Computed values

| crystal | symmetry | case | functional | remark | result |
|---|---|---|---|---|---|
| Mg-substituted cubic BN (F-43m) ([Mg] = 2.7×10²¹ cm⁻³, 3.12% of B sites) | - | periodic dopants in charge state q = 0, undoped lattice parameters from r2SCAN, w/o SOC | r2SCAN | not checked against measurements; its carriers are neither clearly free nor bound; the valence band edge is ill-defined | calculated mean height above the valence band edge of the minority-spin impurity band in the forbidden gap 0.16 eV; calculated E_min − E_V for the minority-spin impurity band in the band gap 0.05 eV; calculated in-gap IB maximum, E_max − E_v (minority spin) 0.34 eV; occupancy of the minority-spin in-gap impurity band 53 %; Mg-projected weight of the in-gap impurity band (minority spin) 5 %; weight on the first coordination shell of Mg of the minority-spin impurity band (IB) within the bandgap 41 % |
| Ge (Fd-3m) doped with 0.781 at.% substitutional Ti (3.4×10²⁰ cm⁻³) | - | periodically doped with neutral impurities, r2SCAN cell parameters from before doping, excluding SOC, CB edge read at the L point | TASK on r²SCAN geometries | not checked against measurements | doping-induced valence band edge shift (aligned at the host cores) -0.075 eV; Bloch spectral weight of the VB edge 93 %; Ti contribution to the valence band maximum 4.1 %; host-core-aligned shift of the conduction band minimum (CBM) with doping 0.032 eV; CBM spectral weight 94 %; percentage contribution of titanium to the conduction band minimum (CBM) 0.2 % |
| the reaction Ru(PF3)5* → Ru(PF3)4* + PF3* on Ru(0001) | - | - | harmonic transition-state theory on r²SCAN+rVV10//rev-vdW-DF2 | the same calculation in rev-vdW-DF2 missed its lab check on barriers; the saddle is mainly another motion than the bond's breaking | log10 of the reactive uptake coefficient per gas-surface collision at T = 300 °C -1.2 |
| zincblende ZnO with 2.08% Ge and 2.08% charge-compensating vacancies on the cation sublattice | - | cell and ions relaxed to zero stress, single Zn46GeO48 SQS cell | r²SCAN+rVV10 | not checked against measurements | relative energy with respect to the wurtzite phase 19.7 meV per formula unit |
| gaseous W(PF3)4 | - | name: tetrakis(trifluorophosphine)tungsten | ωB97M-V without VV10//ωB97X-D3(BJ) | - | permanent dipole moment (PDM) 4.09 D |
| the gas-phase dissociative electron attachment e⁻ + InCl3(OMe2) → InCl2(OMe2) + Cl⁻ | - | - | CCSD(T)//ωB97X-D3(BJ) | not checked against measurements | reaction threshold energy from thermochemistry at 0 K 0.47 eV |
| tetragonal Al3Ru2 | I4/mmm, No. 139 | C at a vacancy of Al near Al on Ru's site | r²SCAN + defect scattering theory | not checked against measurements | Δρ_0,avg/c in the dilute limit 47.6 μΩ cm per at.%; residual resistivity increase per at.% of defects along [100], dilute limit 32.7 μΩ cm per at.%; dilute-limit defect resistivity per at.% for current along c 77.6 μΩ cm per at.% |
| hydroxyl-covered (0001) face of alpha-Al2O3 with 15.3 bridged OH groups/nm² | - | band of the symmetric Si-C stretch of CH3 bonded to Si (one mode per cell) at the reacting site before the step O-H* + O-SiMe2(NMe2)* → (O)2SiMe2* + HNMe2 (earlier: SiMe2(NMe2)2 binds at O-H and loses NMe2 as HNMe2), 1.4 nm² surface cell | r²SCAN+rVV10 | not checked against measurements | IR band intensity per simulation cell (electric field along the surface normal) 0.1 km/mol |
| aqueous oxidation of the Si-Si bond of Si(OH)-Si at a corner of a ten-atom cage cut from silicon and capped with H, as on a (111) face (a cluster model of silicon) by H2SO5 | - | microsolvated by 3 additional waters, 1 M etchant with its components preassociated, oxidation via a stepwise route | ωB97M-V/C-PCM//B3LYP-D4 | this method missed its lab check; in ωB97M-V/SMD it lies below a neighboring minimum, so is no barrier from that side | Gibbs free energy of the first transition state (Si-O bond formation and 2 H transfers) relative to the separated reactants at 25 °C 82.7 kJ mol⁻¹ |
| one Mg-for-Si substitution 5.6 Å deep in ZrSi2(021) with Si termination | - | cell axes ordered c < a < b | r²SCAN+rVV10 on rescaled rev-vdW-DF2 geometries | the same calculation in rev-vdW-DF2 missed its lab check on pure metals | E_sub (Mg replacing Si, solid Mg and Si as references) 1.46 eV |
| hexafluorobutadiene adsorbed on bare GaAs(110) | - | coverage 0.74 per nm², intact | HSE06-D3//r²SCAN+rVV10 | the same calculation in r2SCAN+rVV10 missed its lab check | adsorption energy (negative if bound) -1.04 eV |
| interstitial H near the interface of amorphous La2O3 on amorphous SiO2 | - | 5.5 Å into the amorphous La2O3 from interface 1, bonded to 1 La + 1 O at charge +2, bonded to 4 La at charge -1, Fermi level at the VBM of amorphous La2O3, against H2 molecules | r2SCAN | one site in one model; the H stays a proton, with its electrons on the stack's own atoms; not checked against measurements | E^f (q = 0) 1.05 eV |
| reaction H2* + Cl* → HCl* + H* on Ni-terminated δ-Ni2Si(100) (axes b < a < c) precovered with 5.7 Cl per nm² | - | supercell area of 1.05 nm² | optB88-vdW//rev-vdW-DF2 | the same calculation in rev-vdW-DF2 missed its lab check on clean surfaces' barriers; the clean surface's value is doubtful | E_TS(covered) − E_TS(clean), both relative to the gas phase 0.30 eV |
| Ta at the fcc Cu Σ19(331)[1-10] symmetric tilt grain boundary | - | most stable site, solute coverage of 1 atom per 1.11 nm² | r2SCAN | - | solute-to-nearest-Cu distance for the Ta solute 2.58 Å; Bader charge of the Ta solute 1.19 e; Voronoi cell volume of the Ta solute 12.9 Å^3 |
| bilayer of GaSe-type Ga2SeTe (Te-Ga-Ga-Se from the bottom) on ZrSe2 in AbC BaaB stacking | - | site order bottom to top, uppercase = anion, coherently strained layers | LDA | not checked against measurements; rough, as the gap is nearly or fully closed | VBM relative to the vacuum level above -5.183 eV; E_CBM w.r.t. the vacuum above the top surface -5.336 eV |
| amorphous Ga-Zn oxide (Ga:Zn = 5:1) | - | Ga atom (bonded to 4 O at 1.79 to 1.89 Å) (the higher in coupling of 2 such), defect-free, quenched sample 3 | r2SCAN | such values missed their lab check; a learned potential made the glass | ⁷¹Ga quadrupole coupling C_Q (eQV_zz/h) -20.4 MHz; EFG asymmetry parameter η 0.28 |
| unfunctionalized MgO(100) | - | ordered monolayer of the carboxylic acid C11H5F17O2 (R-COOH → RCOO* + H*, R = 1H,1H,2H,2H-perfluorodecyl, H* on a surface anion), surface density 2.84 molecules per nm², 1 in each cell | optB88-vdW on rev-vdW-DF2 geometries | this kind of calculation missed its lab check; such changes were mostly too negative | ΔΦ (vacuum level shift, no band bending) 2.11 eV |
| amorphous In-Zn mixed oxide with a molar In-to-Zn ratio of 5:1 | - | H atom (of a hydroxyl; nearest O at 1.009 and 1.53 Å; its O has Zn at 2.17 Å (which has 4 O), In at 2.20 Å (5 O), In at 2.34 Å (3 O)) at interstitial H (charge -1; as a hydroxyl; nearest metals Zn at 2.2 Å, In at 2.4 Å, In at 2.5 Å, In at 2.7 Å and In at 3.1 Å) | LAK on r²SCAN geometries | such values missed their lab check, which had only other elements; a learned potential made the glass; the structure isn't a minimum in HSE06; it may ionize in a larger cell; metals trap two of the electrons, and in HSE06 such forms are almost never as stable as charge +1; includes a lasting rearrangement of the glass | ²H QCC (C_Q) 0.166 MHz; EFG asymmetry parameter η 0.02 |
| (-111) surface of monoclinic HfO2, hydroxylated with 2.3 terminal and 2.3 bridging OH groups per nm², after exchange of OH for Cl at 3.1 per nm² | - | recoil ejection of HfCl2 from the surface, outward-normal kick to the whole HfCl2 group incl. shared ligands, 5 Hf-O and 3 Cl-Hf bonds to the surface, Hf 1.83 Å below the highest atom, 1.31 nm² cell, 0 K | r2SCAN | - | mean Hf-O bond length between it and the substrate before the kick 2.11 Å; mean Cl-Hf bond length between it and the substrate before the kick 2.86 Å; ⟨d(Hf-Cl)⟩ within the group before the kick 2.77 Å; Q_Bader(group) before recoil 1.21 e; net Bader charge of the kicked hafnium atom prior to recoil 2.61 e; average Bader charge on the bonded Hf neighbours prior to recoil 2.61 e |
| Si0.5Ge0.5(100), with OH on each dimer's Si and H on its Ge, on alternate sides of the row | - | reacted SiHCl3 (split into Cl3HOSi (with OH from the slab, with no bond to the surface) and H (on Si)), coverage 0.82 per nm² | r²SCAN on r²SCAN+rVV10 geometries | one random arrangement of the alloy; other products may be lower | change in the vacuum energy level from the adsorbate-free to the adsorbate-covered surface 0.34 eV |
| amorphous In-Ga-Zn oxide (In:Ga:Zn = 1:3:6) | - | O atom (bonded to 1 Ga and 3 Zn; 2.76 Å from the defect) at interstitial H (charge -1; as H on metal; nearest metals Zn at 1.7 Å, Ga at 1.7 Å, Zn at 2.5 Å, Zn at 2.9 Å and Zn at 3.1 Å) | r2SCAN | such values missed their lab check; a learned potential made the glass; usually not the lowest form at this charge | electric quadrupole coupling constant C_Q of the O-17 nucleus -2.10 MHz; EFG asymmetry parameter η 0.60 |
| α-quartz silica | - | defect pair of O-site C and Li in an interstitial position, ground-state configuration in each charge state | DD-r²SCAN | not checked against measurements | relaxation volume ΔV_rel of the 0 charge state 11.7 Å^3 |
| amorphous Ga-Zn mixed oxide with a molar Ga-to-Zn ratio of 1:2 | - | Ga atom (bonded to 4 O; 3.78 Å from the defect) at an O vacancy holding one H (charge -1; as H on metal; the missing O was bonded to 3 Ga; nearest metals Ga at 1.5 Å, Ga at 1.9 Å, Ga at 2.0 Å, Zn at 2.5 Å and Zn at 3.4 Å) | HSE06 on r²SCAN geometries | such values missed their lab check; a learned potential made the glass; it may ionize in a larger cell; metals trap two of the electrons, and in HSE06 such forms are almost never as stable as charge +1 | ⁷¹Ga quadrupole coupling C_Q (eQV_zz/h) -19.8 MHz |
| OH-terminated anatase TiO2(001) (4.7 terminal OH nm⁻²) | - | O atom (in C6H18N3O3Ti; bonded to 2 O) of the adsorbed product of the step O-Ti(NMe2)3* + O3 → O-Ti(NMe2)2(NMeCH2-OOOH)* (earlier: Ti(NMe2)4 binds at O-H and loses NMe2 as HNMe2), surface coverage 0.78 nm⁻² | r²SCAN+rVV10 | the real surface's full reconstruction is left out; the product may have lower forms | minimum bond distance r_min(O–O) 1.41 Å; longest O-O bond distance 1.45 Å; height above the topmost non-hydrogen atom of the adsorbate-free surface 1.6 Å |
| sodium adatom on gold (100) | - | - | r²SCAN+rVV10 | - | shortest distance to an Au atom at the most stable adsorption site 2.99 Å; adsorption height at the most stable site, measured from the clean surface's topmost atom 2.18 Å; QTAIM (Bader) charge at the minimum-energy site 0.86 e; Hirshfeld spin moment (absolute value) of the adsorbed atom at its global-minimum adsorption site 0.00 Bohr magnetons |
| oxygen at an interstitial site near the junction of orthorhombic-phase Hf0.5Zr0.5O2(100) and amorphous SiO2 | - | 1.2 Å deep in a-SiO2 from interface 1, 1 O + 1 Si bonded in charge state +2, 1 Hf + 1 Si bonded in charge state -2 | HSE06 | one site in one model; includes a wider rearrangement of the stack; the defect moves or rebonds away from this site; its depth differs with its charge; this method missed its lab check | +1/0 trap level above the valence band edge of amorphous SiO2 2.32 eV; trap level (+1/0) below E_C of a-SiO2 5.15 eV |
| HZO | Pc, No. 7 | defect pair of Hf-site Ti and Hf-site Y, polar orthorhombic phase, Hf and Zr in alternate (001) planes, charge 0, spin 1/2, about C1 symmetry, nucleus: O with 1 Ti at 1.87 Å, 1 Zr at 2.25 Å and 1 Y at 2.55 Å, 2.26 Å from the atom with the most spin | HSE06 | a lower, rearranged state exists | ¹⁷O Fermi contact term -46.2 MHz; electron–nuclear dipolar coupling constant T for ¹⁷O (A∥ = A_iso + 2T) -58.3 MHz; nuclear quadrupole coupling constant of ¹⁷O -5.43 MHz; EFG asymmetry parameter η 0.62; Voronoi atomic spin population ρ 0.367 electrons; N_s↑ − N_s↓ in the atom's PAW sphere 0.008 electrons |
| clean Ta(110) | - | ordered monolayer of the phosphonic acid C11H23O3P (R-PO(OH)2 → RPO3H* + ½ H2, R = undec-10-enyl), surface density 4.35 molecules per nm², 1 in each cell | r²SCAN+rVV10 on rev-vdW-DF2 geometries | not checked against measurements | energy change per molecule on reaction of the gas with the uncoated surface (negative if energy is released) -4.09 eV; φ (uncoated substrate) 5.01 eV |
| Nb in place of one Si atom in the top plane of the Si/Ti-terminated Ti5Si3(0001) surface | - | - | RPBE on rescaled rev-vdW-DF2 geometries | the same calculation in rev-vdW-DF2 missed its lab check on pure metals | E_sub (Nb replacing Si, solid Nb and Si as references) 2.73 eV; energy change on moving the impurity to this site from an equivalent site 5.1 Å below the surface -0.55 eV |
| a-InGaZnO (In:Ga:Zn = 2:1:3) | - | Zn atom (bonded to 6 O at 1.91 to 2.27 Å), pristine structure from quench run 3 | HSE06 on r²SCAN geometries | such values missed their lab check; a learned potential made the glass | ⁶⁷Zn quadrupolar coupling constant C_Q -26.9 MHz |
| cubic yttrium oxide | Ia-3, No. 206 | Y-site Ca, charge 0, spin 1/2, on the Y site with 6 O at a mean 2.28 Å, about C1 symmetry, nucleus: O with 4 Y at 2.22 to 2.37 Å, 2.99 Å from the atom with the most spin | PBEsol on HSE06 geometries | a lower, rearranged state exists | ¹⁷O Fermi contact term -4.46 MHz; electron–nuclear dipolar coupling constant T for ¹⁷O (A∥ = A_iso + 2T) -9.99 MHz; nuclear quadrupole coupling constant of ¹⁷O 1.11 MHz; Voronoi atomic spin population ρ 0.065 electrons |
| single F-for-O substitution in an amorphous oxide with cation composition In:Ga:Zn = 1:1:4 | - | averaged across sites | HSE06 (relaxed in HSE06) + transition-state theory with r²SCAN prefactors | a learned potential made the glass; not checked against measurements; a lower hop is often missed; one hop doesn't show how mobile it is | log₁₀ of the minimum-barrier F site-to-site hop rate (per s), charge +1, at 100 °C -6.5; log₁₀ of the minimum-barrier F site-to-site hop rate (per s), charge +1, at 250 °C -0.7; log₁₀ of the minimum-barrier F site-to-site hop rate (per s), charge +1, at 400 °C 2.4 |